DFT results

HSE06 on r2SCAN geometries gives an O atom (neighbours Ga at 1.90 Å (which has 4 O), Zn at 2.14 Å (4 O), In at 2.18 Å (4 O), Zn at 2.22 Å (4 O); 2.51 Å from the defect) at an O vacancy (charge +2; the missing O was bonded to 1 Ga and 3 Zn; nearest metals Zn at 2.1 Å, Zn at 2.1 Å, Ga at 2.1 Å, Zn at 2.3 Å and Ga at 3.1 Å) in amorphous InGaZnO4 (remark: such values missed their lab check; a learned potential made the glass; the sign means little, as η is near 1) a quadrupole coupling C_Q of ¹⁷O of 2.62 MHz and a field-gradient asymmetry η of 0.94.